Simulation summary

Cu2Sb-type MnAlGe, at a pressure of 10 GPa
functional: DFT (r2SCAN)
lowest Γ-point phonon frequency excluding acoustic modes (imaginary reported as negative): 133.4 1/cm

rhombohedral Be3 O5 Zn2 (R3m)
functional: MACE-MPA-0+D3(BJ) (machine-learned potential)
Voigt–Reuss–Hill shear modulus: 58.59 GPa
Young's modulus (Voigt–Reuss–Hill average): 157.5 GPa
C$_{11}$: 261.0 GPa
C$_{12}$: 108.0 GPa
C$_{13}$: 94.83 GPa
C$_{33}$: 421.2 GPa

rhombohedral Na1 O1 Tl1 (R$\bar{3}$m)
functional: r2SCAN+D3(BJ)
ΔH$_f$: -1.10 eV/atom

rhombohedral Al2 Pt1 Sr1 (R3m)
functional: DFT (r2SCAN)
electrical resistivity at 300 K: 24.4 μΩ-cm

orthorhombic Al1 Au1 S1 Se1 (I2$_1$2$_1$2$_1$)
functional: DFT (r2SCAN)
ΔH$_f$: -0.65 eV/atom

rhombohedral B2 Ga3 P3 Sb2 (R3m), +1% biaxial strain parallel to (0001)
functional: PET-OMAD-S (machine-learned potential)
remark: without LO-TO splitting
maximum zone-center phonon frequency (no LO-TO splitting): 684 1/cm

tetragonal Cd1 Cl2 F2 Rb2 (I4/mmm), at a pressure of 6 GPa
functional: DD-RSH-CAM+SOC
calculated bandgap: 8.18 eV

LiScC (F-43m), -2% uniaxial strain along [111]
functional: DFT-PBEsol
remark: doubtful
one-third of the trace of the high-frequency dielectric tensor: 11.56
direction-averaged n(0): 3.400

tetragonal Al1 Ga1 O4 Zn1 (I$\bar{4}$)
functional: SevenNet-0 (machine-learned potential)
highest Γ-point phonon frequency of the simulation cell: 703.6 1/cm

Hf2Si (I4/mcm)
functional: DFT (r2SCAN)
cell volume per atom: 18.5 Å3/atom

cubic Ir1 Sc1 Sn1 (F$\bar{4}$3m)
functional: DFT-PBEsol
ΔH$_f$: -0.70 eV/atom

orthorhombic B2 Cd1 O4 (Cccm), uniaxially strained by +1.6% along [100]
functional: DFT (r2SCAN)
cell volume per atom: 9.5 Å3/atom

Ag4S3O3 (P1), +2% biaxial strain in the (100) plane, other dimensions held
functional: DFT-PBEsol
lowest Γ-point phonon frequency excluding acoustic modes (imaginary reported as negative): 74.18 1/cm

Al3P2As (I-4m2), +0.5% biaxial strain in the (110) plane
functional: PET-OMat-S (machine-learned potential)
energy difference ΔE with respect to the unstrained lattice: 0.391 meV per atom
avg. in-plane stress (+ = tension): 0.582 GPa

tetragonal Bi2 Cs1 Mg2 Rb1 (P4mm)
functional: r2SCAN+rVV10
CsMgBi–RbMgBi mixing energy (P4/nmm endmembers as reference): 4.399 meV per atom

Sr4Au4As3P (Imm2)
functional: DFT (r2SCAN)
lowest Γ-point phonon frequency excluding acoustic modes (imaginary reported as negative): 25.41 1/cm

tetragonal Ba2 O4 V1 (I4/mmm), +3% biaxial strain parallel to (100)
functional: PBEsol+DMFT
largest persistent d-electron local moment in the paramagnet: 0.957 Bohr magnetons
largest equal-time local magnetic moment of any d shell: 1.563 Bohr magnetons

orthorhombic Au1 Cu2 Zn1 (Pmmm)
functional: DFT-PBEsol
cell volume per atom: 13.3 Å3/atom

rhombohedral Hg1 Mg1 S2 (R$\bar{3}$m), +1% biaxial strain parallel to (0001)
functional: DFT (r2SCAN)
perpendicular strain ε$_⊥$ along the (0001) normal: -0.297 %

hexagonal Al3 Ge2 Mg3 Pd1 (P$\bar{6}$2m)
functional: DFT-PBEsol
lowest Γ-point phonon frequency excluding acoustic modes (imaginary reported as negative): 112.4 1/cm
basal-plane ρ$_e$-ph at 300 K: 15.78 μΩ-cm
phonon-limited resistivity along the c axis at 300 K: 9.707 μΩ-cm
λ$_{ep}$: 0.231
electron mean free path at 300 K: 18.04 nm

tetragonal Ba1 Ga1 O1 Sr2 (P4/mmm)
functional: DFT-PBEsol
calculated bandgap: 0.00 eV

orthorhombic Rh1 W1 (Pmma), +1.2% biaxial strain parallel to (010)
functional: PET-OMat-S (machine-learned potential)
cell volume per atom: 15.2 Å3/atom

tetragonal Au1 Ba1 Ge2 Sn1 (I4mm)
functional: SevenNet-l3i5 (machine-learned potential)
Voigt–Reuss–Hill shear modulus: 10.23 GPa
Young's modulus (Voigt–Reuss–Hill average): 28.89 GPa
C$_{11}$: 67.95 GPa
C$_{12}$: 48.10 GPa
C$_{13}$: 47.66 GPa
C$_{33}$: 73.45 GPa

trigonal Ir7 Rh2 (P$\bar{3}$1m)
functional: hybrid DFT (HSE06)
cell volume per atom: 13.9 Å3/atom

ScIn2AlN4 (Amm2), at 4 GPa
functional: PBE0
calculated E$_g$ (direct): 3.158 eV

ScPdNiIn (F-43m)
functional: BLYP
density of electronic states g(E) within roughly 0.2 eV on either side of the Fermi level: 0.605 states/eV per atom
average electron speed at the Fermi level: 5.299 10⁵ m/s

AlIn3P3As (Pm)
functional: DFT (r2SCAN)
bulk modulus B$_0$: 70 GPa

monoclinic Ca1 F6 S1 (C2)
functional: PET-MAD-S 1.6+D3(BJ) (machine-learned potential)
remark: doubtful: it relaxed to a cell whose proportions differ from the given one's by over 8%
ΔH$_f$: -2.61 eV/atom

Au2InGaO4 (Pnnm)
functional: DFT-PBEsol
bulk modulus B$_0$: 152 GPa

zinc-blende BeO, +3% biaxial strain parallel to (001)
functional: DFT-PBEsol
lowest Γ-point phonon frequency excluding acoustic modes (imaginary reported as negative): 677.0 1/cm
one-third of the trace of the high-frequency dielectric tensor: 3.150
mean phonon thermal conductivity κ$_{ph}$ at a temperature of 300 K: 351.9 W/m-K
lattice thermal conductivity perpendicular to the c axis at 300 K: 353.4 W/m-K
c-axis lattice thermal conductivity at 300 K: 348.8 W/m-K
mean κ$_{lat}$ of the monoisotopic crystal at T = 300 K: 360.5 W/m-K
experiment: unstrained BeO (P63mc): thermal conductivity = 240 W/(m K) (298 K), thermal conductivity = 270 W/(m K) (substrate ceramic); unstrained BeO (alpha, P63mc): electronic permittivity = 3 (300 K, approximate); unstrained BeO (bromellite, P63mc): thermal conductivity = 370 W/(m K) (in the basal plane)

monoclinic Cu2 Ni1 S3 Si1 Te1 (Cm)
functional: r2SCAN+rVV10
cell volume per atom: 18.9 Å3/atom

monoclinic As2 Ga1 In3 Sb2 (C2/m)
functional: DFT (r2SCAN)
remark: without LO-TO splitting
maximum zone-center phonon frequency (no LO-TO splitting): 162 1/cm